First-principles data

| crystal | system | method | remark | result |
|---|---|---|---|---|
| amorphous HfO2 surface with OH at an areal density of 6.7 nm⁻² | O atom (bonded to 2 H, and to Hf of the surface; donating an H bond to O) of intact adsorbed H2O, adsorbed at a surface density of 0.84 × 10¹⁴ per cm² | r2SCAN+rVV10 | one small patch, and a learned potential made the glass | shortest bond length O-H 0.97 Å; longest bond length O-H 1.00 Å; bond length O-Hf (to the surface) 2.33 Å; hydrogen-bond length from H to its acceptor (donated to O) 1.71 Å; height above the adsorbate-free surface's top heavy atom -1.0 Å |
| hydroxylated (-111) surface of monoclinic ZrO2 with 4.5 bridging OH groups per nm² | surface O atom (bonded to 2 H and Zr; accepting an H bond from O, donating an H bond to O; 0.7 Å above the adsorbate-free surface's top heavy atom) beside reacted H2O2 (split into HO2 (on Zr) and H (on O)), adsorbed at a surface density of 0.75 × 10¹⁴ per cm² | r2SCAN+rVV10 | other products may be lower | shortest bond length O-H 0.96 Å; longest bond length O-H 0.99 Å; bond length O-Zr 2.44 Å; hydrogen-bond length from H to its acceptor (accepted from O) 2.24 Å; hydrogen-bond length from H to its acceptor (donated to O) 1.73 Å |